Simulation summary

phonons alone in r2SCAN, at 300 K predicts that intermetallic Mg8Ga [I4/mmm, tetragonal] has a conduction-electron mean free path at 300 K calculated with r2SCAN plus any correction for spin-orbit interaction of 19.8 nm and a resistivity due to phonon scattering at 300 K, calculated with the r2SCAN functional and any correction for spin-orbit interaction of 6.48 μΩ·cm.

phonons alone in r2SCAN, at 300 K gives intermetallic Er2Pd3In [P-3m1, trigonal] a conduction-electron mean free path at 300 K calculated with r2SCAN plus any correction for spin-orbit interaction of 4.9 nm and a resistivity due to phonon scattering at 300 K, calculated with the r2SCAN functional and any correction for spin-orbit interaction of 32.24 μΩ·cm.

phonons alone in r2SCAN, at 300 K gives Li4CuGa3 [P-4m2] a conduction-electron mean free path at 300 K calculated with r2SCAN plus any correction for spin-orbit interaction of 14.8 nm and an electron-phonon resistivity ρe-ph at T = 300 K of 8.96 μΩ·cm.

phonons alone in r2SCAN, at 300 K predicts that Zr2N [P42/mnm] has a conduction-electron mean free path at 300 K calculated with r2SCAN plus any correction for spin-orbit interaction of 5.8 nm and an electron-phonon resistivity ρe-ph at T = 300 K of 27.26 μΩ·cm.

the Boltzmann equation for a metal (on r2SCAN's electron-phonon coupling, with PBEsol's spin-orbit correction) predicts that HfTiGe4 [Amm2] has a conduction-electron mean free path at 300 K calculated with r2SCAN plus any correction for spin-orbit interaction of 8.7 nm, a resistivity due to phonon scattering at 300 K, calculated with the r2SCAN functional and any correction for spin-orbit interaction of 37.76 μΩ·cm, a line resistivity at 8 nm linewidth and 300 K (square cross-section, r2SCAN with any spin-orbit coupling correction) of 52.8 μΩ·cm, a Drude relaxation time at 300 K of 14.77 fs, a resistivity anisotropy ρ_max/ρ_min (r2SCAN, with any spin-orbit correction) of 3.63 and a phonon-limited resistivity at 300 K along the most conductive direction (r2SCAN, with any spin-orbit correction) of 27.71 μΩ·cm.

phonons alone in r2SCAN, at 300 K predicts that LaRh2Si2 (lanthanum rhodium silicide) [I4/mmm, tetragonal] has a conduction-electron mean free path at 300 K calculated with r2SCAN plus any correction for spin-orbit interaction of 8.1 nm and an electron-phonon resistivity ρe-ph at T = 300 K of 23.98 μΩ·cm.

phonons alone in r2SCAN, at 300 K predicts that Zr3ZnB [Cmcm] has a conduction-electron mean free path at 300 K calculated with r2SCAN plus any correction for spin-orbit interaction of 2.9 nm and a resistivity due to phonon scattering at 300 K, calculated with the r2SCAN functional and any correction for spin-orbit interaction of 85.00 μΩ·cm.

the Boltzmann equation for a metal (on r2SCAN's electron-phonon coupling, with PBEsol's spin-orbit correction) predicts that Sc3As2Te [I4/mmm, tetragonal] has a conduction-electron mean free path at 300 K calculated with r2SCAN plus any correction for spin-orbit interaction of 9.9 nm, a resistivity due to phonon scattering at 300 K, calculated with the r2SCAN functional and any correction for spin-orbit interaction of 21.62 μΩ·cm, a line resistivity at 8 nm linewidth and 300 K (square cross-section, r2SCAN with any spin-orbit coupling correction) of 39.5 μΩ·cm, a Drude relaxation time at 300 K (r2SCAN, with any spin-orbit correction) of 14.9 fs, a resistivity anisotropy ρ_max/ρ_min (r2SCAN, with any spin-orbit correction) of 1.09 and a phonon-limited resistivity at 300 K along the most conductive direction (r2SCAN, with any spin-orbit correction) of 21.03 μΩ·cm.

phonons alone in r2SCAN, at 300 K predicts that intermetallic SrZn5 [P6/mmm, hexagonal] has a conduction-electron mean free path at 300 K calculated with r2SCAN plus any correction for spin-orbit interaction of 8.8 nm and a resistivity due to phonon scattering at 300 K, calculated with the r2SCAN functional and any correction for spin-orbit interaction of 15.17 μΩ·cm.

the Boltzmann equation for a metal (on r2SCAN's electron-phonon coupling, with PBEsol's spin-orbit correction) predicts that Sc5Hf3N8 (scandium hafnium nitride) [R-3m, rhombohedral] has a conduction-electron mean free path at 300 K calculated with r2SCAN plus any correction for spin-orbit interaction of 12.8 nm, a resistivity due to phonon scattering at 300 K, calculated with the r2SCAN functional and any correction for spin-orbit interaction of 10.23 μΩ·cm, a line resistivity at 8 nm linewidth and 300 K (square cross-section, r2SCAN with any spin-orbit coupling correction) of 26.9 μΩ·cm, a Drude relaxation time at 300 K (r2SCAN, with any spin-orbit correction) of 13.1 fs, a resistivity anisotropy ρ_max/ρ_min (r2SCAN, with any spin-orbit correction) of 1.01 and a phonon-limited resistivity at 300 K along the most conductive direction (r2SCAN, with any spin-orbit correction) of 10.21 μΩ·cm.

phonons alone in r2SCAN, at 300 K gives intermetallic YZrNi2 [P2_1/m, monoclinic] a conduction-electron mean free path at 300 K calculated with r2SCAN plus any correction for spin-orbit interaction of 4.0 nm and a resistivity due to phonon scattering at 300 K, calculated with the r2SCAN functional and any correction for spin-orbit interaction of 46.03 μΩ·cm.

the Boltzmann equation for a metal (on r2SCAN's electron-phonon coupling, with PBEsol's spin-orbit correction) gives intermetallic YMg2Pt [Cmcm, orthorhombic] a conduction-electron mean free path at 300 K calculated with r2SCAN plus any correction for spin-orbit interaction of 6.5 nm, an electron-phonon resistivity ρe-ph at T = 300 K of 36.75 μΩ·cm, a line resistivity at 8 nm linewidth and 300 K (square cross-section, r2SCAN with any spin-orbit coupling correction) of 35.5 μΩ·cm, a Drude relaxation time at 300 K (r2SCAN, with any spin-orbit correction) of 12.7 fs, a resistivity anisotropy ρ_max/ρ_min (r2SCAN, with any spin-orbit correction) of 3.02 and a phonon-limited resistivity at 300 K along the most conductive direction (r2SCAN, with any spin-orbit correction) of 22.68 μΩ·cm.